Computed values

We ran DD-r2SCAN on Bi on Al's site in alpha-Al2O3 in R-3c (net spin 0 μB at charge 0 and 1 μB at charge -1) (remark: such values missed their lab check) and found that its emission FWHM at 0 K for hole capture in charge state -1 is 0.63 eV.